{"formula": "the gas-phase dissociative electron attachment e⁻ + WH2Cl2 → WH2Cl⁻ + Cl", "xc": "ωB97M-V//ωB97X-D3(BJ)", "remark": "not checked against measurements", "thermochemical threshold at 0 K [eV]": 2.94}
{"formula": "gas-phase dissociative electron attachment e⁻ + GaMe3(NH3) → GaMe2(NH3)⁻ (as loosely held pieces) + CH3", "xc": "r²SCAN-D4//ωB97X-D3(BJ)", "remark": "not checked against measurements", "thermochemical threshold at 0 K [eV]": 2.53}
{"formula": "gas-phase dissociative ionization e⁻ + Al(allyl)Me2 → Al(allyl)Me + CH3⁺ + 2 e⁻", "xc": "B2GP-PLYP-D3(BJ)//ωB97X-D3(BJ)", "remark": "not checked against measurements", "thermochemical threshold at 0 K [eV]": 13.14}
{"formula": "gas-phase dissociative electron attachment e⁻ + Si2Me6 → SiMe2(SiMe3)⁻ + CH3", "xc": "ωB97M-V//ωB97X-D3(BJ)", "remark": "not checked against measurements", "thermochemical threshold at 0 K [eV]": 2.62}
{"formula": "gas-phase dissociative ionization e⁻ + GeMe → Ge + CH3⁺ + 2 e⁻", "xc": "ωB97M-V//ωB97X-D3(BJ)", "remark": "not checked against measurements; an atom's spin-orbit lowering may be too small", "thermochemical threshold at 0 K [eV]": 12.35}
{"formula": "the gas-phase dissociative electron attachment e⁻ + nBuOH → CH3CH2CH2CH2O + H⁻", "case": "parent molecule: 1-butanol", "xc": "r²SCAN-D4//ωB97X-D3(BJ)", "remark": "not checked against measurements", "thermochemical threshold at 0 K [eV]": 3.44}
{"formula": "gas-phase dissociative ionization e⁻ + CoCp → Co + Cp⁺ + 2 e⁻", "xc": "PBE0-D3(BJ)//ωB97X-D3(BJ)", "remark": "not checked against measurements", "thermochemical threshold at 0 K [eV]": 11.07}
{"formula": "electron-induced ion-pair dissociation of gaseous SnCl2(CO) into CO⁺ and SnCl2⁻", "xc": "CCSD(T)//ωB97X-D3(BJ)", "remark": "not checked against measurements", "thermochemical threshold at 0 K [eV]": 12.58}
{"formula": "gas-phase ion-pair formation e⁻ + dmae → (CH3)2NCH2CHO⁺ + H⁻ + e⁻", "case": "parent molecule: 2-dimethylaminoethoxyl radical", "xc": "B2GP-PLYP-D3(BJ)//ωB97X-D3(BJ)", "remark": "not checked against measurements", "thermochemical threshold at 0 K [eV]": 7.96}
{"formula": "gas-phase dissociative ionization e⁻ + TaCl2(OMe) → TaCl2 + OCH3⁺ (rearranged) + 2 e⁻", "xc": "B2GP-PLYP-D3(BJ)//ωB97X-D3(BJ)", "remark": "not checked against measurements; a ground state's spin is unsure", "thermochemical threshold at 0 K [eV]": 12.35}
{"formula": "electron-induced ion-pair dissociation of gaseous Fe(CO)3(OH2) into H2O⁺ and Fe(CO)3⁻", "xc": "B2GP-PLYP-D3(BJ)//ωB97X-D3(BJ)", "remark": "not checked against measurements; spin-contaminated; a ground state's spin is unsure", "thermochemical threshold at 0 K [eV]": 11.30}
{"formula": "the gas-phase dissociative ionization e⁻ + MoCl4(OEt) → MoCl3(OEt)⁺ + Cl + 2 e⁻", "xc": "PBE0-D3(BJ)//ωB97X-D3(BJ)", "remark": "not checked against measurements", "thermochemical threshold at 0 K [eV]": 10.32}
{"formula": "the gas-phase dissociative ionization e⁻ + Zr(iPr)Cl3 → ZrCl3⁺ + iPr + 2 e⁻", "xc": "PBE0-D3(BJ)//ωB97X-D3(BJ)", "remark": "not checked against measurements", "thermochemical threshold at 0 K [eV]": 10.41}
{"formula": "gas-phase dissociative electron attachment e⁻ + PEt3 → PEt2 + C2H5⁻", "xc": "B2GP-PLYP-D3(BJ)//ωB97X-D3(BJ)", "remark": "not checked against measurements", "thermochemical threshold at 0 K [eV]": 3.26}
{"formula": "gas-phase electron-impact dissociative ionization Ti(SiH3)4 + e⁻ → SiH3⁺ + Ti(SiH3)3 + 2e⁻", "xc": "CCSD(T)//ωB97X-D3(BJ)", "remark": "not checked against measurements", "thermochemical threshold at 0 K [eV]": 9.97}
{"formula": "SnCl2(OH)⁺ formation from gas-phase SnCl3(OH) (e⁻ + SnCl3(OH) → SnCl2(OH)⁺ + Cl + 2e⁻)", "xc": "ωB97M-V//ωB97X-D3(BJ)", "remark": "not checked against measurements", "thermochemical threshold at 0 K [eV]": 12.09}